Calculated properties

According to TASK, SnTiO3 [R-3c] has an orientationally averaged effective hole mass (harmonic average) of 0.474 mₑ and a median of the optical transition energies of 5.763 eV.
At the LDA (VWN) level, LiNbIrTl [F-43m] shows an orientationally averaged effective hole mass (harmonic average) of 0.250 mₑ.
According to GGA-PBEsol, KBaGeO3F [P-6m2] (remark: doubtful) has an orientationally averaged effective hole mass (harmonic average) of 1.623 mₑ.
At the AK13 level, SrO [Pm-3m] shows an orientationally averaged effective hole mass (harmonic average) of 0.876 mₑ.
At the r²SCAN+D3(BJ) level, n-decane (C10H22) (at a pressure of 1.5 GPa) (remark: doubtful) shows an orientationally averaged effective hole mass (harmonic average) of 2.072 mₑ.
At the r²SCAN level, CsRbMgI4 [Cmmm] (remark: doubtful) shows an orientationally averaged effective hole mass (harmonic average) of 1.168 mₑ.
At the r²SCAN+D3(BJ) level, HfSn4Se10 [P-3m1] (ε_biax = -0.5% in the (0001) plane) shows an orientationally averaged effective hole mass (harmonic average) of 0.313 mₑ, a strain energy Es of 0.607 meV/atom and a mean in-plane stress σ∥ (positive = tensile) of -0.701 GPa.
According to r²SCAN+D4, C10H24Cu2N4O8 [P-1] (at a pressure of 2 GPa) (remark: not the ground state; doubtful) has an orientationally averaged effective hole mass (harmonic average) of 2.806 mₑ.
According to mBEEF, dimorphite (As4S3) [Pnma] (-0.5% biaxial strain in the (001) plane) has an orientationally averaged effective hole mass (harmonic average) of 2.285 mₑ.
At the r²SCAN+D3(BJ) level, HfZr2S5Te [P1] (-1% biaxial strain in the (001) plane) shows an orientationally averaged effective hole mass (harmonic average) of 0.376 mₑ, a strain energy Es of 2.325 meV/atom and a mean in-plane stress σ∥ (positive = tensile) of -1.500 GPa.
At the rVV10 level, C12H12P2S2 [P-1] (at 3 GPa) shows an orientationally averaged effective hole mass (harmonic average) of 1.399 mₑ.
At the r²SCAN level, LiBiOSe [P4/nmm] shows an orientationally averaged effective hole mass (harmonic average) of 0.746 mₑ.
According to r²SCAN, Pb2GeO4 [Pnma] has an orientationally averaged effective hole mass (harmonic average) of 1.503 mₑ.
According to GLLB-SC, a sheet of InSiTe3 (+3% biaxial strain in its plane) has an orientationally averaged effective hole mass (harmonic average) of 0.413 mₑ.
According to PBEsol+D3(BJ), AlSbSSe3 [P1] has an orientationally averaged effective hole mass (harmonic average) of 1.265 mₑ.
According to GGA-PBEsol, PbZn4Te5 [I-4m2] has an orientationally averaged effective hole mass (harmonic average) of 0.262 mₑ.
At the r²SCAN+D3(BJ) level, C10H8BrN3O2 [P2_1/m] shows an orientationally averaged effective hole mass (harmonic average) of 4.796 mₑ.
According to WC, PbBiSe2F [P4/nmm] has an orientationally averaged effective hole mass (harmonic average) of 0.356 mₑ and a median of the optical transition energies of 2.026 eV.
At the r²SCAN level, brookite TiO2 (ε_[100] = -0.75%, uniaxial) shows an orientationally averaged effective hole mass (harmonic average) of 1.472 mₑ, a strain energy Es of 0.491 meV/atom and a uniaxial stress (+ tensile, − compressive) of -1.535 GPa. Experimentally, unstrained TiO2 (anatase, I41/amd) has a hole mass of 0.8 m_e (298 K).
At the r²SCAN level, Zn2BeCd3Se6 [P3m1] shows an orientationally averaged effective hole mass (harmonic average) of 0.357 mₑ.
According to DFT-LDA, KSrAs [P4/nmm] (cell parameters taken from KSrSb) (remark: doubtful) has an orientationally averaged effective hole mass (harmonic average) of 0.961 mₑ.
According to GGA-PBEsol, Ag2YGaGeO6 [C2] (at a pressure of 3 GPa) has an orientationally averaged effective hole mass (harmonic average) of 1.741 mₑ.
According to r²SCAN, Tl4CdHgSi2Se8 [P-42m] has an orientationally averaged effective hole mass (harmonic average) of 0.755 mₑ and a median of the optical transition energies of 4.622 eV.
According to mBJ, PbAl2ZrO6 [P4/mmm] has an orientationally averaged effective hole mass (harmonic average) of 0.501 mₑ.